Computed values

formula & symmetry & functional & result \\
\hline
niobium monoxide & Pm-3m & r2SCAN & R(450 nm) 47 %; R(550 nm) 59 %; R(633 nm) 55 %; R(650 nm) 56 % \\
NiMg2LaCa & P4/mmm & r2SCAN & volume 27.4 Å3/atom \\
Mn4Be3Si3O12Se & P-43n & r2SCAN+U & enthalpy of formation -2.68 eV per atom \\
Pd6Ca2As2P3 & I4/mmm & r2SCAN & average partial charge on calcium by Bader partitioning 1.43 e; average partial charge on palladium by Bader partitioning -0.17 e; average partial charge on arsenic by Bader partitioning -0.35 e; average partial charge on phosphorus by Bader partitioning -0.39 e \\